Computed values

Within DFT-HSE06, AuK<sub>3</sub>CsCl<sub>3</sub> (#221) is found to have a calculated band gap of 4.29 eV.

ordered ZnSe<sub>0.75</sub>Te<sub>0.25</sub> (#25) was studied in BEEF-vdW (remark: doubtful: it relaxed to a cell whose proportions differ from the given one's by over 8%), where its calculated band gap equals 1.33 eV.

MgCa<sub>3</sub>F<sub>8</sub> (#71) (same cell size and shape as MgCd<sub>3</sub>F<sub>8</sub>) was studied in DFT-HSE06, where its calculated band gap equals 9.07 eV.

Within DFT-HSE06, InScSe<sub>2</sub> (#38) (same cell size and shape as PrInSe<sub>2</sub>) is found to have a calculated band gap of 0.00 eV.

ordered CuAlSe<sub>0.5</sub>S<sub>0.5</sub>Te (#5) was studied in DFT-HSE06, where its calculated band gap equals 1.87 eV.

Within DFT-r2SCAN, TiAg<sub>3</sub>LiSeS<sub>3</sub> (#160) is found to have a calculated band gap of 1.62 eV.

CaHOBr (#186) (same cell size and shape as SrHOBr) was studied in AM05, where its calculated band gap equals 4.12 eV.

Ir<sub>2</sub>Rh (#139) was studied in r2SCAN+rVV10, where its calculated band gap equals 0.00 eV.

Within DFT-HSE06, AuSiAs (#160) is found to have a calculated band gap of 1.37 eV.

L12 GaFe<sub>3</sub> (#221) ((001) in-plane biaxial strain of -2%) was studied in r2SCAN+SOC, where its calculated band gap equals 0.00 eV.

Within evGW@r2SCAN, Si<sub>2</sub>Se<sub>2</sub>SO (#5) is found to have a calculated band gap of 4.81 eV.

ZnAu<sub>2</sub>Pd (#119) was studied in DFT-HSE06, where its calculated band gap equals 0.00 eV.

Within DFT-HSE06, CuPt-ordered GaAlAs2 (R3m) (at 2 GPa) is found to have a calculated band gap of 1.91 eV.

Within DFT-PBEsol, GaHg<sub>2</sub>CuSe<sub>4</sub> (#82) is found to have a calculated band gap of 0.00 eV.

ordered Cs<sub>0.5</sub>Na<sub>0.5</sub>CdP (#164) was studied in DFT-HSE06, where its calculated band gap equals 1.02 eV.

Within DFT-HSE06, AgTiF<sub>6</sub> (#2) ((001) in-plane biaxial strain of +1%) is found to have a calculated band gap of 2.57 eV.

Within HSE12, Ta<sub>4</sub>NbTiC<sub>6</sub> (#12) is found to have a calculated band gap of 0.00 eV.

Within DFT-HSE06, B2 ZnMn (Pm-3m) (on the lattice of TaMn) is found to have a calculated band gap of 0.00 eV.

In4SnS3 (I4/mmm) (on the lattice of In4GeS3) was studied in N12, where its calculated band gap equals 0.00 eV.

P (#166) was studied in DD-r2SCANH, where its calculated band gap equals 4.56 eV. When P (black phosphorus) is measured, the band gap is 0.31 eV (direct, bulk).

BaSrZn4O6 (C2/m) was studied in DFT-HSE06, where its calculated band gap equals 2.94 eV.

Within HSE12, ordered Cu<sub>2</sub>ZnSi<sub>0.5</sub>Ge<sub>0.5</sub>Se<sub>2.5</sub>S<sub>1.5</sub> (#1) is found to have a calculated band gap of 2.04 eV.

Within DD-r2SCANH, Pb<sub>2</sub>TeBrCl (#12) is found to have a calculated band gap of 2.68 eV.

HfCs<sub>2</sub>F<sub>6</sub> (#164) was studied in DFT-HSE06, where its calculated band gap equals 9.38 eV.